Computed values

vacancy-compensated La-doped Pca2₁ HfO$_{2}$, La on 6.25% of cation sites and vacancies on 1.56% of O sites, (001) film with ε$_{xx}$ = ε$_{yy}$ = +2% in the film plane, one Hf$_{30}$La$_{2}$O$_{63}$ SQS supercell, all polar units switched together via the tetragonal phase by r2SCAN+rVV10 (remark: the tetragonal structure is no minimum here, so the path may pass by others) -> V/N$_{cation}$ at the transition state 35.09 Å3, computed band gap (at the transition state) 4.24 eV